{"compound": "Zr3SnO8", "space_group": "P-1", "system": "(-112) surface", "method": "r²SCAN", "E_surf [J/m²]": 1.2}
{"compound": "CsNdZnTe3", "space_group": "Cmcm", "system": "(011) surface", "method": "r²SCAN", "E_surf [J/m²]": 0.3}
{"compound": "B33 PdZr (110)", "method": "r²SCAN", "E_surf [J/m²]": 1.8}
{"compound": "BCeIr2 (11-21)", "space_group": "#180", "method": "r²SCAN", "remark": "perhaps lowered by a distortion", "E_surf [J/m²]": 1.6}
{"compound": "Cu2PrPt3 (21-31)", "space_group": "#191", "method": "r²SCAN", "E_surf [J/m²]": 1.6}
{"compound": "GaLu15O16Se8 (010)", "space_group": "#8", "method": "r²SCAN", "E_surf [J/m²]": 1.0}
{"compound": "Ti2AlSb3", "space_group": "P-4m2", "system": "(112) surface", "method": "r²SCAN", "E_surf [J/m²]": 1.0}
{"compound": "BrI2K3 (10-12)", "space_group": "#164", "method": "r2SCAN+rVV10", "E_surf [J/m²]": 0.2}
{"compound": "F3LiMg (02-21)", "space_group": "#161", "method": "r²SCAN", "E_surf [J/m²]": 0.9}
{"compound": "Ga31HoO48 (110)", "space_group": "#1", "method": "r²SCAN", "E_surf [J/m²]": 1.4}
{"compound": "Ba2Nb2O7 (010)", "space_group": "#63", "method": "r²SCAN", "E_surf [J/m²]": 0.3}
{"compound": "CoSiZr (210)", "space_group": "#62", "method": "r²SCAN", "E_surf [J/m²]": 2.2}